Simulation summary

ωB97M-V/SMD//B3LYP-D4 gives neutral hydrolysis in water of the Y–O bond in the Y silicate cluster model Y(OH)₂(H₂O)–OSi(OH)₃ (hydrolytic cleavage in neat water with 3 additional explicit waters) (remark: this method missed its lab check; includes the metal's uptake of water; the metal may hold too few waters; forms with a further bridge, which can be much lower, were left out) an electronic barrier to Y–O bond scission measured from the separated reactants of -74.0 kJ/mol.